Calculated properties

GeC3O8 (space group C2), +4.5% isotropic strain within the (001) plane
functional: GLLB-SC
conduction-band effective mass: 0.97 m₀

Ta2NbVO10 (space group Pm)
functional: GGA-PBE
remark: doubtful
conduction-band effective mass: 1.98 m₀

GeBi2Te4, ultrathin sheet, uniaxially strained in-plane by -0.8%, normal to a shortest lattice vector
functional: GLLB-SC
conduction-band effective mass: 0.13 m₀

GaAlSb2 (space group Cm)
functional: vdW-DF-cx
conduction-band effective mass: 0.05 m₀

Al7Te10 (space group R32), +0.5% biaxial strain in the (10-10) plane
functional: DFT-LDA
remark: doubtful: the k-points may have missed a band edge, or a crossing of bands
conduction-band effective mass: 0.71 m₀

B2NP (space group Cmm2)
functional: PBE+D3(BJ)
conduction-band effective mass: 0.42 m₀

Ba3SrTa2O9 (space group P-3m1)
functional: r²SCAN
conduction-band effective mass: 0.71 m₀

Na3K2F5 (space group R-3m)
functional: revPBE+D3(BJ)
conduction-band effective mass: 0.56 m₀

InScO3 (space group P3m1), under biaxial strain of +2.4% in the (11-20) plane, other dimensions fixed
functional: r²SCAN
conduction-band effective mass: 0.34 m₀

HfZrTiSiO8 (space group P2), +1% isotropic strain within the (100) plane
functional: GGA-PBE
remark: doubtful
conduction-band effective mass: 1.12 m₀

InGaO3 (space group R3c), +3% isotropic strain within the (0001) plane
functional: GLLB-SC
conduction-band effective mass: 0.22 m₀

MgZn5O6 (space group C222), +1.5% uniaxial strain along [001]
functional: r2SCAN+rVV10
conduction-band effective mass: 0.22 m₀

In2ClBr, ultrathin sheet
functional: WC
conduction-band effective mass: 0.34 m₀

GaAl5P2Sb4 (space group Cm), +4.5% [010] uniaxial strain, lateral dimensions fixed
functional: GGA-PBEsol
conduction-band effective mass: 0.23 m₀

zinc indium selenide (space group Aem2), +2.4% isotropic strain within the (001) plane
functional: GGA-PBEsol
conduction-band effective mass: 0.10 m₀

Y2Sc2InN5 (space group Cm)
functional: GGA-PBEsol
remark: doubtful
conduction-band effective mass: 0.51 m₀

Mg3Al2O6 (space group R3m)
functional: PBE+D3
conduction-band effective mass: 0.35 m₀

K6ZnTe4 (space group P6_3mc), under biaxial strain of +2% in the (0001) plane, other dimensions fixed
functional: GGA-PBE
conduction-band effective mass: 0.26 m₀

rutile-type zirconium oxide
functional: WC
remark: doubtful
conduction-band effective mass: 0.79 m₀

Mg2Zn2TeSe3 (space group Fmm2), +1.5% biaxial strain in the (001) plane, other dimensions held
functional: PBE+D3(BJ)
conduction-band effective mass: 0.13 m₀

Cd3S2Se (space group P3m1), -3% isotropic strain within the (10-10) plane
functional: GGA-PBEsol
conduction-band effective mass: 0.10 m₀

Ba2LaTaO6 (space group R-3), uniaxial strain ε = -1.5% along [0001]
functional: GGA-PBE
conduction-band effective mass: 0.79 m₀

Janus SnSSe (space group P3m1), -1% isotropic strain within the (0001) plane
functional: PBE+D3(BJ)
conduction-band effective mass: 0.31 m₀

In3Ga2AlP6 (space group Cm), uniaxial strain ε = +1% along [100]
functional: GGA-PBEsol
conduction-band effective mass: 0.10 m₀

ScAlN2 (space group Cm), under biaxial strain of -1.5% in the (010) plane, other dimensions fixed
functional: GGA-PBE
conduction-band effective mass: 0.99 m₀

BaPbSn2O6 (space group Cm)
functional: r²SCAN
conduction-band effective mass: 0.25 m₀

SrPbTi2O6 (space group Imm2), +3% uniaxial strain along [001]
functional: GGA-PBE
conduction-band effective mass: 0.93 m₀

SnCdO2 (space group P4mm)
functional: DFT-LDA
conduction-band effective mass: 0.32 m₀

tin(II) oxide, ultrathin sheet
functional: r²SCAN
conduction-band effective mass: 0.55 m₀

SnSi4C5 (space group I-4m2)
functional: r²SCAN
conduction-band effective mass: 0.30 m₀

HfSi5N8 (space group Pm), +1.2% biaxial strain in the (001) plane
functional: GFN1-xTB (tight binding)
remark: doubtful
conduction-band effective mass: 4.81 m₀

Y2ScGaN4 (space group P4mm), constrained to the Y2ScInN4 lattice
functional: WC
conduction-band effective mass: 0.23 m₀